First-principles data

Compound & Symmetry & Case & Theory & Remark & Result \\
\hline
Hf₂Co₂Pt & P4/mbm & - & PET-OMat-S (machine-learned potential) & - & B_0 178 GPa \\
USn & R3̄m & ε_[0001] = +2.4%, uniaxial & DFT (PBEsol) & - & unit cell dimension a 3.070 Å; c 16.94 Å; crystallographic density D_x 12.86 g/cm³; mean nearest-neighbour distance 3.070 Å; shortest Sn–X distance (X in the first shell) 3.070 Å; maximum first-shell bond length around tin 3.333 Å \\
Sn₆Ge₇Pb₃ & Pm & P = 2 GPa & PET-OMAD-S (machine-learned potential) & - & average volume per atom 29.1 Å3/atom \\
Cd₂SnGeS₆ & R3 & with the lattice vectors of Zn₂SnGeS₆ & HSE12s & - & theoretical band gap E_g 1.53 eV \\
AuIn₂BiSe₂ & I4̄m2 & - & DFT (r2SCAN) & - & crystallographic density D_x 7.067 g/cm³; mean nearest-neighbour distance 2.687 Å; unit cell dimension a 4.501 Å; mean distance between the gold site and the 4 closest atoms 2.623 Å \\
ordered Hf₀.₂Zr₀.₈Zn & P4/mmm & ε_[100] = -1.6%, uniaxial & HSEsol+SOC & - & theoretical band gap E_g 0.00 eV \\
Ta₂MnRu₃ & P4/mmm & - & DFT (PBEsol) & - & average volume per atom 14.8 Å3/atom \\
PuPt₂Si₂ & P4/nmm & under biaxial strain of +1% in the (001) plane & DFT (PBEsol) & not the ground state & strain component in the direction normal to (001) -1.155 % \\
GdC2 & C2/c & - & DFT (r2SCAN) & - & B_0 98 GPa \\
C₆H₁₄AuN₄O₁₂ & P1̄ & - & r2SCAN+D3(BJ) & - & heat of formation -0.79 eV atom⁻¹ \\
Cu2ZnGeTe4 & I-42m & - & vdW-DF-cx & - & average volume per atom 27.3 Å3/atom \\
Sc₈Ru₂LiZn & I4/mmm & - & PET-OMat-S (machine-learned potential) & - & B_0 68 GPa \\
titanite-type CaGe2O5 & C2/c & +3.6% shear strain between [100] and [010] & DFT (r2SCAN) & - & harmonic average of the effective mass of holes over crystal directions 2.714 m_e; total energy per atom referenced to zero strain 2.545 meV/atom; σ_shear 1.978 GPa \\
cubic vanadium nitride & - & P = 16 GPa & GW (G0W0 from PBEsol) & - & D(E) averaged from about 0.2 eV below to about 0.2 eV above E_F 0.791 states/eV per atom; ⟨v_F⟩ 4.618 10⁵ m/s \\
TiRu4In & F-43m & - & PET-OMat-S (machine-learned potential) & - & longitudinal sound speed in the polycrystalline material 5.205 km/s; v_t (polycrystal) 2.111 km/s; Debye temperature derived from elastic moduli 283.1 K \\
Fe₁₂Ga₂SiGe & I4/mmm & NM calculation & DFT (PBEsol) & - & D(E) averaged from about 0.4 eV below to about 0.4 eV above E_F 1.786 states/eV per atom; relative energy vs. the run started from ferromagnetic order 218.3 meV per Fe atom \\
Tl₂O₂ClBr & Pmm2 & - & GW (G0W0 from HSE06) & - & theoretical minimum direct band gap 2.678 eV \\
Nb4Co3Ni3Cu2 & Pm & -1.6% biaxial strain in the (001) plane & DFT (PBEsol) & - & average volume per atom 12.3 Å3/atom \\
C₄H₉NO₄Se & Pc & P = 4 GPa & HISS & - & conduction-band effective mass 1.65 m_e \\
SrScNi₂Ga₂ & P3̄m1 & with the lattice vectors of SrScPt₂Ga₂ & DFT (PBEsol) & - & theoretical band gap E_g 0.00 eV \\
L12 AgCu₃ & Pm3̄m & - & WC & - & D(E) averaged from about 0.2 eV below to about 0.2 eV above E_F 0.300 states/eV per atom; shear modulus (VRH average) 49.93 GPa; Hill Young's modulus E_H 135.3 GPa; elastic constant C11 184.5 GPa; elastic constant C12 141.2 GPa; elastic constant C44 86.47 GPa \\
ordered Ge₀.₅Si₀.₅O₂ & Cmmm & with the lattice vectors of SnSiO₄ & DFT-LDA & - & theoretical band gap E_g 1.36 eV \\
Li2InAlSSe3 & P1 & - & PBE0 & - & theoretical band gap E_g 4.03 eV \\
Pb₃Sn₂S₂Te₃ & R3m & - & DFT (r2SCAN) & - & harmonic average of the effective mass of holes over crystal directions 0.216 m_e \\
SnCd₄Se₄Te & R3m & - & r2SCAN+rVV10 & - & crystallographic density D_x 6.876 g/cm³; mean nearest-neighbour distance 2.870 Å; unit cell dimension a 4.102 Å; c 50.30 Å; mean distance between the cadmium site and the 6 closest atoms 2.877 Å \\
AuBi₂F₈ & C2/m & - & WC & - & D(E) averaged from about 0.4 eV below to about 0.4 eV above E_F 0.140 states/eV per atom \\
La2TaNbO8 & P2 & +2.25% shear strain between [100] and [010] & evGW0@PBEsol & - & theoretical band gap E_g 5.82 eV \\
Ti₂Co₃NiSiGe₃ & P1 & ε_[100] = -1%, uniaxial & hybrid DFT (HSE06) & - & average volume per atom 13.2 Å3/atom \\
monoclinic barium bismuthate & C2/m & - & DFT-LDA & doubtful: the gap is so narrow that the bands may be crossed or inverted & theoretical band gap E_g 0.02 eV \\
CdIn₂SiO₆ & R3 & - & r2SCAN0 & - & theoretical minimum direct band gap 4.079 eV \\
RhPt₂Cu₄Ni & I4/mmm & under biaxial strain of -1% in the (001) plane & HISS+SOC & - & D(E) averaged from about 0.2 eV below to about 0.2 eV above E_F 0.569 states/eV per atom; total energy per atom referenced to zero strain 1.074 meV/atom; avg. in-plane stress (+ = tension) -1.427 GPa \\
Zr₃Mo₂C₂N₃ & R3m & P = 5 GPa & r2SCAN+SOC & - & D(E) averaged from about 0.2 eV below to about 0.2 eV above E_F 0.410 states/eV per atom \\